Compound  Space group  Case  Method  Remark  Surface energy [J/m²]
Sr2Zn3As2O2  I4/mmm, No. 139  (100)-oriented surface, 8.1 Å film  PET-OMat-S (machine-learned potential)  -  0.7
CdHg2Zn2Se5  I-4m2, No. 119  (100)-oriented surface, 8.3 Å film  DFT (LDA)  doubtful: it includes the strain energy of another functional's geometry  0.4
Pd6Cu2Ge  C2/m, No. 12  (100)-oriented surface, 8.0 Å film  DFT (PBEsol)  -  1.8
Sc6Sn2Si  P-62m  (10-10) surface, 6.6 Å film  PET-OMAD-S (machine-learned potential)  -  1.3
ordered Zr0.2Ti0.8Fe  P4/mmm, No. 123  (110)-oriented surface, 8.4 Å film  HSEsol  doubtful: it includes the strain energy of another functional's geometry  3.2
InAlNSb  P3m1, No. 156  (11-20)-oriented surface, 3.9 Å film  vdW-DF-cx  -  0.4
Ru2Rh3Pt4  C2/m, No. 12  (001)-oriented surface, 11.6 Å film  optB88-vdW  doubtful: it includes the strain energy of another functional's geometry  2.1
UHg2  P6/mmm, No. 191  (11-20)-oriented surface, 5.1 Å film  MACE-MPA-0 (machine-learned potential)  -  0.6
Hf2NiCu3Ga2  P3m1, No. 156  (11-20)-oriented surface, 6.2 Å film  MACE-MPA-0 (machine-learned potential)  -  1.5
TaSi2C3  Cmc2_1, No. 36  (010)-oriented surface, 8.5 Å film  PET-OMat-S (machine-learned potential)  -  2.0
PtAu3  P4/mmm, No. 123  (110)-oriented surface, 6.1 Å film  TM  doubtful: it includes the strain energy of another functional's geometry  1.7
IrPt  I41/amd  (001) surface, 11.6 Å film  DFT (LDA)  doubtful: it includes the strain energy of another functional's geometry  3.3
indium niobate (InNbO4)  C2/m, No. 12  (001)-oriented surface, 13.3 Å film  MACE-MPA-0 (machine-learned potential)  -  0.8
Pb4SnS5  I4/m, No. 87  (110)-oriented surface, 13.1 Å film  PET-OMat-S (machine-learned potential)  -  0.2
Cu3Nb2O8  P-1, No. 2  (010)-oriented surface, 14.4 Å film  DFT (r2SCAN)  not the ground state  2.4
Ta2VO6  P42/mnm  (100) surface, 4.8 Å film  DFT (PBEsol)  not the ground state  1.2